Simulation summary

crystal; system; functional; remark; result
rearranged bare (0001) surface of β-Si3N4 after fluorine replaces 4.0 nitrogen atoms per square nanometer in a ratio of 3 F to one N; 1.50 nm² cell; r²SCAN+rVV10; "a rebuilt layer, which a real surface needn't reach; from a provisional projection"; "ICOHP_avg,before of retained Si–N back bonds for surface Si that ends up bonded to 1 added F -8.07 eV; final-state average ICOHP of the unbroken back bonds to N of surface Si atoms having 1 added F neighbors -8.28 eV"
OH/H2O-terminated GaN(0001) (3:1, one ligand on every top Ga) after OH-to-Cl exchange at 8.6 sites/nm²; 1.05 nm² cell; r²SCAN+rVV10; "a rebuilt layer, which a real surface needn't reach; from a provisional projection; the polar slab has an unscreened field; the starting surface has a lower form"; "ICOHP_avg,before of retained Ga–N back bonds for surface Ga that ends up bonded to 1 added Cl -5.71 eV; final-state average ICOHP of the unbroken back bonds to N of surface Ga atoms having 1 added Cl neighbors -5.60 eV"
initially bare AlN(10-10), after replacing 4.3 N per nm² by 3 F each; 0.93 nm² cell; r²SCAN+rVV10; "a rebuilt layer, which a real surface needn't reach; from a provisional projection"; "ICOHP_avg,before of retained Al–N back bonds for surface Al that ends up bonded to 1 added F -5.84 eV; final-state average ICOHP of the unbroken back bonds to N of surface Al atoms having 1 added F neighbors -5.93 eV"
initially bare TiN(100), after adsorbing 2.8 H per nm²; 0.71 nm² cell; r²SCAN+rVV10; from a provisional projection; "ICOHP_avg,before of retained Ti–N back bonds for surface Ti that ends up bonded to 1 added H -3.52 eV; final-state average ICOHP of the unbroken back bonds to N of surface Ti atoms having 1 added H neighbors -3.05 eV"
initially bare cubic TaN(100), after replacing 7.8 N per nm² by 3 F each; 0.77 nm² cell; r²SCAN+rVV10; "a rebuilt layer, which a real surface needn't reach; from a provisional projection; r2SCAN+rVV10's magnetism here may be an artefact; the slab may be too thin; the starting surface has a lower form"; "average ICOHP of the intact Ta–N back bonds before surface modification (lifted surface Ta bonded to 2 added F) -3.19 eV; post-modification average ICOHP of the intact back-bonds to N from a raised surface Ta coordinated to 2 added F -3.82 eV"